First-principles data

r2SCAN+U predicts that the (1-11) surface of Ba2NdMoO6 [P-1] (ending in O over O and O) (remark: 4f levels left out) has an average surface stress (f_xx + f_yy)/2 (positive in tension) of 0.4 N/m.
r2SCAN+rVV10 predicts that the (110) facet of gallium sesquiselenide [#109] (terminated by a half-occupied layer of Ga₂Se₂, with Se beneath) has an average surface stress (f_xx + f_yy)/2 (positive in tension) of 0.0 N/m.
DFT-r2SCAN predicts that the (010) surface of WMo3 [Cmcm] (ending in WMo3 over WMo3) has an average surface stress (f_xx + f_yy)/2 (positive in tension) of 3.4 N/m.
DFT-r2SCAN gives the (101) facet of LaRu₂Ge₂ [#139] (terminated by a half-occupied layer of La, with Ru beneath) an average surface stress (f_xx + f_yy)/2 (positive in tension) of 0.7 N/m.